DFT results

Calculations on Ti(NH2)I4* → Ti(NH)I4* + H* on N/Ti-terminated TiN(100) with rev-vdW-DF2 (remark: this method missed its lab check) yield a forward barrier E_a,fwd, referenced to the adsorbed reactant of 1.20 eV.